First-principles data

| Formula | Space group | Method | Remark | Energy of mixing from Pd3NiGe4 and Pd3NiSi4 in the Pm structure [meV/atom] |
|---|---|---|---|---|
| Pd$_3$NiSiGe$_3$ | Pm | optB88-vdW | doubtful: it includes the strain energy of another functional's geometry | 3.437 |